| Crystal | Space group | System | Method | Surface energy [J/m2] |
|---|---|---|---|---|
| ZnHg2S3(100) surface | #36 | outermost layer HgS, subsurface ZnS | r²SCAN | 0.24 |
| Pd4Zr3(14-50) surface | #148 | outermost layer Pd, subsurface Zr | r²SCAN | 1.57 |
| L11 AgPt(10-11) surface | - | outermost layer half a plane of Pt, subsurface Ag | r²SCAN | 1.53 |
| PdTi6Sb(111) surface | #200 | outermost layer half a plane of Sb, subsurface 3 Ti | r²SCAN | 1.86 |
| Nd2Te3(101) surface | #62 | outermost layer Te, subsurface Te and Te | r2SCAN+rVV10 | 0.64 |
| Ni3Pt | I4/mmm | (101) surface, ending in half a plane of Ni over Ni and Pt | r²SCAN | 2.30 |
| RuSbAs | Pmn21 | (010) surface, ending in Sb over Ru | r²SCAN | 1.21 |
| Cd(H2PO3)2·H2O | P-1 | (1-10) surface, ending in H (out of HO) over H, O (out of HO) and O | r2SCAN+rVV10 | 0.30 |